DFT results

compound & symmetry & theory & density of electronic states g(E) within roughly 0.2 eV on either side of the Fermi level [states/eV per atom] & maximum local spin moment [μ_B] & highest atom-resolved orbital moment m$_{L}$ in absolute value [μ_B] \\
\hline
ZrVS$_{3}$Te & P3m1 & r2SCAN+rVV10+SOC & 0.521 & 1.442 & 0.032 \\